First-principles data

Sc6Sn2N (No. 164) was studied in GGA-PBEsol, where its E_f equals -0.93 eV atom⁻¹.

Within LDA, ZrNi4Ga (No. 216) (remark: doubtful: it includes the strain energy of another functional's geometry) is found to have an E_f of -0.47 eV atom⁻¹.

Na3Li3TePo2 (No. 44) was studied in r2SCAN+D3(BJ)-ATM (remark: doubtful: it includes the strain energy of another functional's geometry), where its E_f equals -1.00 eV atom⁻¹.

AgInGeTe4 (No. 82) was studied in PET-OMat-S (machine-learned potential), where its E_f equals -0.18 eV atom⁻¹.

Within GGA-PBEsol, ZnSnCl6 (R-3) is found to have an E_f of -0.99 eV atom⁻¹.

PtAg (No. 164) was studied in RPA@r2SCAN, where its E_f equals -0.01 eV atom⁻¹.

Ca3Al2S6 (No. 146) was studied in LDA, where its E_f equals -1.66 eV atom⁻¹.

Within MACE-MPA-0 (machine-learned potential), RhNi2Co3 (No. 123) is found to have an E_f of 0.06 eV atom⁻¹.